Simulation summary

At the rev-vdW-DF2 level, a free-standing 2D crystal of C in R-3m, No. 166 (3-layer slab) shows an average nearest-neighbor distance of 1.423 angstrom, a separation of the outermost nuclei along the surface normal of 6.866 angstrom and an average interlayer spacing of 3.433 angstrom.

At the DFT (PBEsol) level, the TaNb(1 0 0) surface in P2_1/m, No. 11 (thickness t = 5.6 Å) shows a surface energy of 2.81 J/m2.

According to PBE+D3(BJ), a free-standing 2D crystal of Fe2AsCl in P4mm, No. 99 (3-layer slab) has a D(E) averaged from about 0.2 eV below to about 0.2 eV above E_F of 0.457 states/eV per atom, a DOS spin polarization near E_F of 35.08 % and a largest atomic spin magnetic moment of 2.343 μ_B.

At the DFT (PBE) level, a neutral arsenic vacancy in Li3As in Fm-3m, No. 225 (64-atom host supercell) (remark: doubtful) shows a net magnetic moment of the simulation cell (spin only) of 0.250 μ_B and a largest atomic spin magnetic moment of 0.003 μ_B.

At the optB86b-vdW level, a free-standing 2D crystal of MoSeS in C2/m, No. 12 (2-layer slab) shows an ionization potential (IP) of 5.37 eV.

According to PET-OMat-S (machine-learned potential), Ni substituting for Si in 3R-CaSi2 in R-3m (under -1.2% of biaxial strain in the (0001) plane, 1 in 32) has a substitutional energy of 1.11 eV.

According to DFT (PBE), the SrZn2N2(11-20) surface in P-3m1, No. 164 (thickness t = 5.4 Å) has a conduction band minimum below the vacuum level of 3.38 eV.

According to PW91, the wurtzite GaSb(10-10) surface (thickness t = 14.9 Å) has a conduction band minimum below the vacuum level of 4.03 eV. When GaSb (zinc blende, F-43m) is measured, the electron affinity is 4.06 eV.